Computed values

amorphous SiO2 with 4.1 OH/nm², reaction O-H* + HfCp(NMe2)3 → O-Hf(C5H5)(NMe2)2* + HNMe2 (HfCp(NMe2)3 = (cyclopentadienyl)tris(dimethylamido)hafnium) at a full inhibitor layer of acetic acid (bound by AcOH + OH* → C2H3O2* + H2O; 3.4 per nm²), 1.45 nm² cell, gas at 10 Pa / transition-state theory on HSE06-D3(BJ)//r²SCAN+rVV10 (remark: not checked against measurements; an unconfirmed saddle; one patch of a glass that a learned potential made; the slab has a lower form; with estimated vibrations) / log₁₀ of the net reaction rate per surface site (s⁻¹) at 150 °C, side reactions ignored: -7.7 / log₁₀ of the net reaction rate per surface site (s⁻¹) at 250 °C, side reactions ignored: -7.2 / log₁₀ of the net reaction rate per surface site (s⁻¹) at 350 °C, side reactions ignored: -6.8
bare Mo(110) surface, reaction Hf(NMe2)4 → C8H23HfN4* + H* (by C-H scission; Hf(NMe2)4 = tetrakis(dimethylamido)hafnium) at a full inhibitor layer of butanal (bound by butanal → C4H7O* + ½ H2; 5.9 per nm²), 1.54 nm² cell, gas at 10 Pa / transition-state theory on rev-vdW-DF2//r²SCAN+rVV10 (remark: not checked against measurements; a higher saddle may lie on the way; a product has no bond to the surface, and might desorb; with estimated vibrations) / log₁₀ of the net reaction rate per surface site (s⁻¹) at 150 °C, side reactions ignored: -38.3 / log₁₀ of the net reaction rate per surface site (s⁻¹) at 250 °C, side reactions ignored: -32.2 / log₁₀ of the net reaction rate per surface site (s⁻¹) at 350 °C, side reactions ignored: -28.0